Computed values

With DD-PBE0 on HSE06 geometries, we obtain for C on Si's site next to N on Si's site in diamond cubic Si (space group Fd-3m) (charge 0, spin 1/2, about C3v symmetry, nucleus: Si with 4 Si at 2.35 to 2.40 Å, 3.74 Å from the atom with the most spin, mean of 6 alike) (remark: sensitive to the k-mesh) a net spin on the atom (in its Voronoi cell) of 0.012 electrons.

With DD-PBE0 on HSE06 geometries, we obtain for Al on Si's site next to interstitial H in Si2N2O (space group Cmc21) (charge +1, spin 1/2, about C1 symmetry, nucleus: Al with 1 O at 1.68 Å and 3 N at 1.78 to 1.93 Å, part of the defect, 1.88 Å from the atom with the most spin) a net spin on the atom (in its Voronoi cell) of -0.002 electrons.

With PBEsol on HSE06 geometries, we obtain for Fe in an interstitial position (Fe<sub>i</sub>) in beta-Si<sub>3</sub>N<sub>4</sub> (charge +1, spin 3/2, about S6 symmetry, nucleus: Fe with 6 N at 2.44 Å, part of the defect and with the most spin) a net spin on the atom (in its Voronoi cell) of 2.876 electrons.

With DD-PBE0 on HSE06 geometries, we obtain for substitutional B on the C site (B<sub>C</sub>) in beta-SiC (3C polytype, charge +1, spin 1, about C3v symmetry, nucleus: Si with 4 C at 1.88 to 1.89 Å, 3.64 Å from the atom with the most spin, mean of 3 alike) (remark: the ground state is unsure) a net spin on the atom (in its Voronoi cell) of -0.001 electrons.

With DD-PBE0 on HSE06 geometries, we obtain for Mn on Hf's site in monoclinic HfO2 (space group P21/c) (charge -1, spin 2, about C1 symmetry, nucleus: Hf with 7 O at 2.04 to 2.27 Å, 3.3 Å from the atom with the most spin) a net spin on the atom (in its Voronoi cell) of 0.005 electrons.

Calculations on the Si vacancy paired with substitutional F on the O site (V<sub>Si</sub>–F<sub>O</sub>) in quartz (SiO<sub>2</sub>) (space group #154) (charge 0, spin 1/2, about C1 symmetry, nucleus: Si with 4 O at 1.61 to 1.65 Å, 1.65 Å from the atom with the most spin) with DD-PBE0 on HSE06 geometries yield a net spin on the atom (in its Voronoi cell) of -0.002 electrons.

Calculations on O in an interstitial position paired with H in an interstitial position (O<sub>i</sub>–H<sub>i</sub>) in zinc-blende Si<sub>0.5</sub>Ge<sub>0.5</sub> (space group #216) (an ordered alloy, charge 0, spin 1/2, about Cs symmetry, nucleus: Ge with 4 Si at 2.40 Å, 3.85 Å from the atom with the most spin) with hybrid DFT (HSE06) (remark: this charge is never the stable one) yield a net spin on the atom (in its Voronoi cell) of 0.048 electrons, a net s spin on the atom (in its PAW sphere) of 0.006 electrons, a net p spin on the atom (in its PAW sphere) of 0.021 electrons and a net d spin on the atom (in its PAW sphere) of 0.002 electrons.

With DD-PBE0 on HSE06 geometries, we obtain for N in an interstitial position (N<sub>i</sub>) in ordered Hf<sub>0.5</sub>Zr<sub>0.5</sub>O<sub>2</sub> (space group #7) (polar orthorhombic phase, Hf and Zr in alternate (001) planes, charge +2, spin 1/2, about C1 symmetry, nucleus: Hf with 7 O at 2.07 to 2.30 Å, 3.09 Å from the atom with the most spin) a net spin on the atom (in its Voronoi cell) of 0.010 electrons.